Hf2VCo3 (space group R-3m) / r2SCAN meta-GGA / plasma frequency: 3.78 eV / RMS Fermi velocity: 2.96 ×10⁵ m/s / product of electrical resistivity ρ and carrier mean free path λ: 11.1 ×10⁻¹⁶ Ω m² / smallest intraband plasma frequency: 3.58 eV / max. plasma freq.: 4.15 eV / resistivity–mean free path product along the best axis: 9.48 ×10⁻¹⁶ Ω m²
Sc2Ru3Si (space group P63/mmc) / r2SCAN meta-GGA / occupation n_3d per Sc atom: 1.8 / occupied Sc 3d band centre relative to EF: -1.99 eV / occupation n_4d per Ru atom: 7.4 / occupied Ru 4d band centre relative to EF: -2.66 eV / occupation n_3p per Si atom: 2.8 / occupied Si 3p band centre relative to EF: -3.99 eV
ScMnCo4 (space group F-43m) / r2SCAN meta-GGA / Co–Co nearest-neighbor distance: 2.39 Å / first-neighbor distance r(Mn–Co): 2.81 Å / first-neighbor distance r(Sc–Co): 2.81 Å
KNaFe2Cl6 (space group C2/c) / r²SCAN+U+rVV10 / Vzz at the K nucleus: 0.51 ×10²¹ V/m² / EFG asymmetry parameter η at the K site: 0.17 / abs(CQ) for K: 0.739 MHz / highest zero-field quadrupole resonance frequency of the K nuclei: 0.371 MHz / Vzz at the Na nucleus: 0.23 ×10²¹ V/m² / EFG asymmetry parameter η at the Na site: 0.96
Ba2MgIn2Sb4 (space group C2/m) / r²SCAN+rVV10 / ⟨V_Bader⟩(Ba): 28.7 Å^3 / ⟨V_Bader⟩(Mg): 8.6 Å^3 / ⟨V_Bader⟩(In): 24.3 Å^3 / ⟨V_Bader⟩(Sb): 42.4 Å^3
ScMg4In5 (space group P4/mmm) / r2SCAN meta-GGA / incompressibility: 52 GPa
Ti3Pd2Zn (space group Pmmm) / r2SCAN meta-GGA / V/N: 15.4 Å³/atom
K2Mn2(P2O7)F2 (space group Pbcn) / HSE06 hybrid DFT / calculated energy band gap: 4.89 eV
LiCuP3O9 (space group P212121) / r²SCAN+U / AFM ordering temperature (TN): 0.30 K / MFA critical temperature Tc: 0.97 K / θCW: -0.86 K / spin wave (SW) bandwidth WSW: 0.53 meV / largest spin-wave velocity: 0.29 km/s / smallest spin wave velocity: 0.07 km/s
Cs3ScTa2O8 (space group P-3m1) / r²SCAN shifted to the HSE06 gap / ordinary refractive index at 589 nm: 1.82 / index of refraction for c-polarized light (589 nm): 1.83
Ni2VTeSe2 (space group P21/m) / HSE06 hybrid DFT / calculated energy band gap: 0.00 eV
Cu(HSeO3)2·2H2O (space group P21/c) / r²SCAN+rVV10 shifted to the HSE06 gap / refractive index in the long-wavelength limit: 1.75 / electronic part of the relative permittivity (εel): 3.05 / optical constant n at 589 nm: 1.77 / long-wavelength birefringence: 0.096 / optical birefringence at 589 nm: 0.105 / Abbe number Vd: 38
Gd2Co3Ge5 (space group C2/c) / r2SCAN meta-GGA / V/N: 16.3 Å³/atom
Ca2MgScSe4 (space group P2/m) / r2SCAN meta-GGA / wavelength of the reflectance dip: 690 nm / reflectance R(λ_dip): 9 %
Pd2PtTe4 (space group C2/m) / r2SCAN meta-GGA / plasma frequency: 4.09 eV / RMS Fermi velocity: 5.69 ×10⁵ m/s / product of electrical resistivity ρ and carrier mean free path λ: 17.8 ×10⁻¹⁶ Ω m² / smallest intraband plasma frequency: 3.64 eV / max. plasma freq.: 4.81 eV / resistivity–mean free path product along the best axis: 13.6 ×10⁻¹⁶ Ω m²
Y2Pt3GaSi4 (space group P-4m2) / r2SCAN meta-GGA / wavelength of the reflectance dip: 540 nm / reflectance R(λ_dip): 43 %
jadarite NaLiHSiB3O8 / r2SCAN meta-GGA / density-of-states mass of conduction electrons: 0.61 m0 / effective density of states for electrons at T = 300 K: 1.2e+19 cm^-3 / energy difference between the first and second conduction bands: 0.44 eV / mh*: 12 m0 / m*_DOS,h: 8.3 m0 / effective DOS Nv (T = 300 K): 6e+20 cm^-3
Ac2Pu2O7 (space group Fd-3m) / r2SCAN meta-GGA / effective DOS Nv (T = 300 K): 7.4e+20 cm^-3 / splitting between the top valence band and the next same-spin band: 0.00 eV / energy offset to the valence-band maximum of the other spin channel: 0.33 eV
Sc2WRu5B2 (space group P4/mbm) / r2SCAN meta-GGA / N(EF) with SOC: 0.60 per eV per atom / atomisation energy per atom including spin-orbit effects: 6.42 eV per atom
Fe3Co (space group P21/m) / r2SCAN meta-GGA / d ln μ/d ln V of the magnetic moment μ: 0.47 / bulk modulus: 192 GPa
NiPt2S4 (space group Fd-3m) / r2SCAN meta-GGA / incompressibility: 133 GPa
Mg5Zn6Al (space group Immm) / r2SCAN meta-GGA / absorptive part of the interband relative permittivity at 3 eV: 6.8 / absorptive part of the interband relative permittivity at 5 eV: 1.3
Gd6BiO12 (space group R-3) / r2SCAN meta-GGA / gadolinium 5d density of states at the Fermi energy per eV per gadolinium atom: 0.031 / gadolinium 4f density of states at the Fermi energy per eV per gadolinium atom: 0.14 / bismuth 6s density of states at the Fermi energy per eV per bismuth atom: 0.001 / bismuth 6p density of states at the Fermi energy per eV per bismuth atom: 0.005 / oxygen 2p density of states at the Fermi energy per eV per oxygen atom: 0.46
As6O13 (space group P21/m) / r²SCAN shifted to the HSE06 gap / absorption threshold for vertical transitions at α = 1 μm⁻¹: 3.83 eV / calculated E_onset − Eg: 0.89 eV / absorption threshold for vertical transitions at α = 10 μm⁻¹: 4.92 eV / direct absorption coefficient at 589 nm: 0.00 per μm / η_max of an ideal 0.5 μm thick solar cell (direct transitions only): 0.4 %